Simulation summary

Compound & Case & Functional & Remark & Nuclear quadrupole coupling constant C_Q of ¹⁷O [MHz] \\
\hline
amorphous InGaZnO4 cooled from the melt at 3 K/ps & O atom (bonded to 1 In, 1 Ga and 2 Zn; 2.77 Å from the defect) at an O vacancy (charge 0; the missing O was bonded to 3 Ga; nearest metals Ga at 1.7 Å, Ga at 1.9 Å, Ga at 2.4 Å, Ga at 2.8 Å and Zn at 3.3 Å) & HSE06 on r2SCAN geometries & such values missed their lab check; a learned potential made the glass & -4.02 \\